Simulation summary

compound & space group & system & theory & remark & result \\
\hline
monoclinic ordered Hf$_{0.5}$Ti$_{0.5}$MoSi$_{2}$ & C2/m & - & PET-OMAD-S (machine-learned potential) & - & E$_{f}$ -0.4 eV per atom \\
Ti2CrWC4 (titanium chromium tungsten carbide) & R-3m, no. 166 & - & PBE & - & V/N 10 A^3/atom \\
tetragonal Ag$_{2}$NiSn & P4/nmm & cadmium-on-silver substitution (Cd$_{Ag}$) (13-fold site), dopant: Cd, 25% & LDA & - & DOS within ~0.4 eV of E$_{F}$ 0.427 states/eV per atom \\
Al8P3As5 & Cm & neutral As vacancy (site 1 of 5), 32-atom cell & PBE+D3(BJ) & doubtful & total spin moment per cell 0.111 Bohr magnetons; max. atomic spin moment m$_{s}$ 0.014 Bohr magnetons \\